PdNi2InSb (P3m1), +1% biaxial strain in the (0001) plane / HISS+SOC / DOS near E$_F$ (about ±0.2 eV): 0.358 states/eV per atom / strain energy per atom: 3.072 meV/atom / avg. in-plane stress (+ = tension): 2.936 GPa
Sr2HgGe (Pm-3m) / PET-OMAD-S (machine-learned potential) / G$_{Hill}$: 21.30 GPa / E$_{Hill}$: 52.91 GPa / maximum zone-centre vibrational frequency of the computational cell: 140.5 cm^-1 / energy relative to the ordered Fm$\bar{3}$m structure: 47.34 meV/atom / VRH Poisson's ratio: 0.242 / longitudinal acoustic velocity (polycrystalline average): 3.101 km/s
V$_3$Mn$_4$Si (R$\bar{3}$m), -2% uniaxial deformation along [1$\bar{1}$00] / PBEsol+DMFT / maximum dynamically screened moment of a d shell in the paramagnetic state: 0.312 μB / maximum equal-time d-shell moment: 1.890 μB / quasiparticle mass enhancement: 1.369
YSbO$_4$ (I4$_1$/amd) / DFT (PBEsol) / lowest zone-center optical phonon frequency (negative if imaginary): 47.25 cm^-1 / ε$_∞$ (isotropic average): 4.088 / polarization-averaged long-wavelength refractive index: 2.022 / birefringence (n$_e$ − n$_o$): 0.184